Calculated properties

Crystal	Symmetry	Theory	Result
AuGaTe2	R3m	PBE	volume 31.9 Å³ per atom
Sn3MoSe4Te4	P3m1	rev-vdW-DF2	formation enthalpy -0.10 eV atom⁻¹